Formula	Symmetry	Case	Functional	Remark	Dissociative adsorption barrier of gas-phase CH4 (MLIP, on MLIP-relaxed structures) [eV]	Activation energy for CH4* dissociation (ML potential energies and geometries) [eV]	MLIP transition-state energy for CH4 dissociation on MLIP-relaxed structures [eV]
cesium nickel oxide Cs2NiO2	I4/mmm	(110) surface plane	PET-MAD, on structures that it relaxed and DFT didn't	on (110), C next to Ni, H to Ni and O	1.734	1.98	1.73